Computed values

aqueous SiH2(OH)-SiH2CH3, before any attack on the bond shown by the dash / ωB97M-V/SMD//B3LYP-D4 / Wiberg bond index (WBI) for the Si-Si bond to the departing group 0.95 / partial charge on the central Si from IAO population analysis 0.85 e / leaving Si atom charge (IAO) 0.59 e / HOMO eigenvalue -9.554 eV / ε_LUMO (orbital may be diffuse) 0.855 eV
the reaction Mo(NH)Cl* → Mo(NH)* + Cl* on Mo/N-terminated β-Mo2N(001) / rev-vdW-DF2 / dTS(Mo-Cl), breaking bond 3.03 Å / transition-state imaginary-mode wavenumber with immobile slab atoms, sign dropped 43 1/cm / transition-state net Bader charge of the adsorbate -0.85 e / ZPE difference between transition state and initial state -0.01 eV